Computed values

- orthorhombic GeNbPt [Pnma], (010) facet, thickness t = 7.9 Å: DFT-r2SCAN E_vac − EF 4.46 eV
- Y6GeP2Se3 [P-1]: DFT-r2SCAN cell parameter a 4.064 Å, lattice parameter b 8.188 Å, c lattice constant 9.138 Å
- trigonal AuCoCu4Sn6 [P-3m1], (10-10) facet, thickness t = 7.1 Å: DFT-PBEsol calculated Eg 0.00 eV
- rhombohedral Cd4S4SeZn [R3m]: DFT-PBEsol orientationally averaged effective hole mass (harmonic average) 0.268 m0, Hill shear modulus 19.17 GPa, Hill-averaged Young's modulus 52.14 GPa, C11 92.60 GPa, C12 48.13 GPa
- tetragonal NiTiZr2 [P4mm], (110) facet, thickness t = 8.7 Å: vdW-DF3-opt2 E_vac − EF 3.91 eV
- SrIn6Ga2 [P4/mmm], neutral In-on-Sr antisite, 36-atom cell: DFT-r2SCAN average DOS within approximately ±0.4 eV of the Fermi level 0.423 states/eV per atom
- Sb2ScY, (001)-oriented film, parent-cubic {110} orientation, thickness of about 8 Å, with replacement of the outermost antimony by arsenic: DFT-PBEsol ionization energy 3.74 eV
- rhombohedral Mo3N4Zr3 [R32], V_N^{0} center (site 2 of 2), 40-site supercell: DFT-r2SCAN mean outward relaxation of the nearest neighbours around the defect 0.034 Å, maximum host-atom displacement 0.132 Å
- monoclinic Br4Cl2K2Nb [C2/m], (001) facet, thickness t = 5.9 Å: DFT-PBEsol surface energy per unit area 0.06 J/m²
- rhombohedral ClF2K [R-3m], Se_Cl center, substitution level 1/8: DFT-r2SCAN net μ_spin per cell 1 Bohr magnetons, largest atomic spin magnetic moment 0.358 Bohr magnetons
- monoclinic Cl2I2Zr [P2/c], Cu_i^{0} center, 30-site supercell: rVV10 (remark: doubtful) net μ_spin per cell 1 Bohr magnetons
- tetragonal ordered Cd0.5Hg0.5Se [I-42d], V_Hg^{0} center, 32-site supercell: vdW-DF calculated maximum gap around the Fermi energy 0.277 eV, calculated electronic gap between occupied and empty levels 0.000 eV
- monoclinic In2O7Ti2 [C2/m]: MACE-MPA-0 (machine-learned potential) heat of formation -2.53 eV per atom
- β-Y2Si2O7 [C2/m], Cr substituting for Si, 10% Cr: DFT-r2SCAN net μ_spin per cell 2 Bohr magnetons, largest atomic spin magnetic moment 1.586 Bohr magnetons
- tetragonal CrInPt6 [P4/mmm], Cu_Cr center, substitution level 1/4: BEEF-vdW (remark: doubtful) net μ_spin per cell 7.14 Bohr magnetons
- monoclinic Cd2Hg3STe4 [Cm], V_Hg^{0} center (site 3 of 3), 30-site supercell: DFT-r2SCAN mean outward relaxation of the nearest neighbours around the defect -0.282 Å, maximum host-atom displacement 0.376 Å
- cubic AlF6NaTl2 [Fm-3m]: DFT-PBEsol (remark: without LO-TO splitting) top zone-centre optical mode 542 1/cm
- Au4CuGa [Cmmm]: r²SCAN+rVV10 V/N 15.9 A^3/atom
- tetragonal Ba2MgSi4Zn3 [P-4m2]: DFT-r2SCAN cell parameter a 4.449 Å, c lattice constant 10.80 Å
- tetragonal AgCo2Cu [I4/mmm], (100) facet, thickness t = 5.3 Å: HISS (remark: doubtful: the cells may be in different spin or electronic states, so their differences needn't come from the stated change) magnetic moment per atom 0.99 Bohr magnetons per atom
- monoclinic CoS4Ti2 [C2/m], (100) facet, thickness t = 11.0 Å: DFT-HSE06 (remark: doubtful: it includes the strain energy of another functional's geometry) surface energy per unit area 1.94 J/m²
- orthorhombic AuLa2Pd3Sb4 [C222]: DFT-r2SCAN (remark: doubtful: the k-mesh, or the interpolation on it, may be too coarse) cell parameter a 6.677 Å, lattice parameter b 6.712 Å
- ordered Mg0.2Cd0.8Se, (010)-oriented film, parent-cubic {110} orientation, thickness of about 9 Å, with replacement of the outermost selenium by tellurium: DFT-HSE06 calculated Eg 2.25 eV
- tetragonal Ir2MgSc3 [P4/mmm], Cd_Mg center, substitution level 1/4: EV93 average DOS within approximately ±0.4 eV of the Fermi level 0.536 states/eV per atom